crystal & symmetry & case & functional & remark & result \\
\hline
tetragonal CsK$_{2}$InBr$_{4}$ & I4/mmm, #139 & at p = 4 GPa & r2SCAN meta-GGA & - & reciprocal of the direction-averaged inverse hole effective mass 0.339 m_e \\
Cd2Mn2SSe3 & P1 & +2.4% uniaxial strain along [001] & HSE06 hybrid DFT & - & reciprocal of the direction-averaged inverse hole effective mass 0.606 m_e; largest on-site spin moment 4.492 μB \\
Ac4SiGeI4 & P2/m, No. 10 & under biaxial strain of +2.4% in the (001) plane, other dimensions fixed & rev-vdW-DF2 & doubtful & reciprocal of the direction-averaged inverse hole effective mass 0.513 m_e \\
monoclinic YSc$_{4}$InN$_{6}$ & P2/m, #10 & - & r2SCAN meta-GGA & - & reciprocal of the direction-averaged inverse hole effective mass 0.462 m_e \\
PbCd3S4 & Pm & +1.5% biaxial strain in the (001) plane & TM & doubtful: it relaxed to a cell whose proportions differ from the given one's by over 8% & reciprocal of the direction-averaged inverse hole effective mass 0.968 m_e; strain energy E$_{s}$ 2.475 meV/atom; mean in-plane stress (negative in compression) 1.093 GPa \\
monoclinic Be$_{2}$HgZnTeSe$_{3}$ & Cm, #8 & (001) plane strained biaxially by -1.6% & DFT (PBEsol) & - & reciprocal of the direction-averaged inverse hole effective mass 0.255 m_e; strain energy E$_{s}$ 4.063 meV/atom; mean in-plane stress (negative in compression) -1.802 GPa \\
monoclinic As$_{2}$SeOBr$_{2}$ & Pm, #6 & - & rVV10 & doubtful: two programs disagree under rVV10 & reciprocal of the direction-averaged inverse hole effective mass 1.275 m_e \\
trigonal Li$_{2}$AgF$_{3}$ & P$\bar{3}$m1, #164 & at p = 4.5 GPa & AM05 & doubtful & reciprocal of the direction-averaged inverse hole effective mass 2.696 m_e \\
LiCd2InSe4 & I-42m & -3% biaxial strain in the (001) plane & vdW-DF & - & reciprocal of the direction-averaged inverse hole effective mass 0.327 m_e \\
Cd3SiS2F6 & P-3m1 & - & MS0 & doubtful & reciprocal of the direction-averaged inverse hole effective mass 3.179 m_e \\
tetragonal Sc$_{2}$VPO$_{8}$ & I$\bar{4}$m2, #119 & at p = 6 GPa & DFT (PBEsol) & doubtful: two programs disagree under PBEsol & reciprocal of the direction-averaged inverse hole effective mass 4.904 m_e \\
monoclinic Al$_{2}$SeS & P2/m, #10 & - & DFT (PBEsol) & doubtful & reciprocal of the direction-averaged inverse hole effective mass 0.761 m_e \\
tetragonal AgNaAl$_{2}$Te$_{4}$ & I$\bar{4}$, #82 & - & SG4 & - & reciprocal of the direction-averaged inverse hole effective mass 0.368 m_e \\
orthorhombic Y$_{3}$TaO$_{7}$ & Cmcm, #63 & shear strain of +2.25% between the [001] and [100] directions & r2SCAN meta-GGA & - & reciprocal of the direction-averaged inverse hole effective mass 1.747 m_e; strain energy E$_{s}$ 2.155 meV/atom; shearing stress (τ) 2.305 GPa \\
SiO2 & Cc & +1.5% shear strain between [010] and [001] & HSE06 hybrid DFT & doubtful & reciprocal of the direction-averaged inverse hole effective mass 2.139 m_e \\
hexagonal AlB$_{5}$N$_{5}$P & P$\bar{6}$m2, #187 & - & MGGAC & - & reciprocal of the direction-averaged inverse hole effective mass 0.581 m_e \\
tetragonal Al$_{4}$SnGeTe$_{2}$ & I$\bar{4}$, #82 & - & r2SCAN meta-GGA & - & reciprocal of the direction-averaged inverse hole effective mass 0.224 m_e \\
Cs2PbCl2At2 & I4/mmm & - & DFT (PBEsol) & - & reciprocal of the direction-averaged inverse hole effective mass 0.589 m_e; arithmetic mean of the Voigt and Reuss shear moduli 4.87 GPa; modulus of elasticity (Hill average) 13.16 GPa; C$_{11}$ 38.39 GPa; C$_{12}$ 8.52 GPa \\
Pb3Zn2S5 & I-4m2 & - & MS-PBEl & - & reciprocal of the direction-averaged inverse hole effective mass 0.738 m_e \\
rhombohedral CdPb$_{3}$Se$_{2}$Te$_{2}$ & R3m, #160 & lattice fixed to that of MgPb$_{3}$Se$_{2}$Te$_{2}$ & DFT (PBEsol) & - & reciprocal of the direction-averaged inverse hole effective mass 0.277 m_e \\
C6H12N2Te4 & P-1 & - & r²SCAN+D3(BJ) & - & reciprocal of the direction-averaged inverse hole effective mass 0.872 m_e; 50th-percentile optical transition energy 3.746 eV \\
rhombohedral Li$_{3}$NbS$_{3}$Se & R3m, #160 & - & DFT (PBEsol) & doubtful & reciprocal of the direction-averaged inverse hole effective mass 2.023 m_e \\
PbBi2Te2Se2 & P2/m & +1.5% uniaxial strain along [100] & revTPSS & - & reciprocal of the direction-averaged inverse hole effective mass 0.232 m_e \\
triclinic C$_{40}$H$_{24}$S$_{2}$ & P$\bar{1}$, #2 & at p = 2 GPa & SCC-DFTB+LJ (tight binding) & doubtful & reciprocal of the direction-averaged inverse hole effective mass 3.687 m_e \\